{"formula": "MoWS2Se2", "sg": "P-6m2", "xc": "GFN1-xTB (tight binding)", "orientationally averaged effective hole mass (harmonic average) [m₀]": 1.049}
{"formula": "KNaSbNbO6", "sg": "F-43m", "case": "(110) plane strained biaxially by -1.5%", "xc": "GGA-PBEsol", "remark": "doubtful", "orientationally averaged effective hole mass (harmonic average) [m₀]": 1.416}
{"formula": "ScPb2TaO6", "sg": "Pmm2", "case": "(001) plane strained biaxially by -1%", "xc": "GGA-PBEsol", "remark": "doubtful", "orientationally averaged effective hole mass (harmonic average) [m₀]": 0.550}
{"formula": "ordered AlP0.25As0.75", "sg": "Cm", "xc": "r²SCAN", "orientationally averaged effective hole mass (harmonic average) [m₀]": 0.361}
{"formula": "MgZnO2", "sg": "P-4m2", "case": "+2.4% biaxial strain in the (001) plane", "xc": "optB88-vdW", "orientationally averaged effective hole mass (harmonic average) [m₀]": 0.829, "energy relative to the unstrained structure [meV atom⁻¹]": 3.922, "average in-plane stress (tensile positive) [GPa]": 1.924}
{"formula": "Al3PAs2", "sg": "P3m1", "case": "+3% shear, axes [11-20] and [0001]", "xc": "DFT-LDA", "orientationally averaged effective hole mass (harmonic average) [m₀]": 0.294, "energy relative to the unstrained structure [meV atom⁻¹]": 2.295, "τ [GPa]": 1.140}
{"formula": "Ba2HfZrO6", "sg": "Fm-3m", "case": "+1% biaxial strain in the (001) plane", "xc": "GGA-PBEsol", "remark": "doubtful", "orientationally averaged effective hole mass (harmonic average) [m₀]": 1.171}
{"formula": "HfTi3O8", "sg": "Cm", "xc": "GGA-PBE", "remark": "doubtful", "orientationally averaged effective hole mass (harmonic average) [m₀]": 7.001}